Calculated properties

When As1 Ir1 O4 (C2/c) is calculated with r2SCAN, the enthalpy of formation is -0.95 eV atom⁻¹.
We ran HSE06 on I4 Mg1 Na2 (Cmmm) and found that its enthalpy of formation is -1.38 eV atom⁻¹.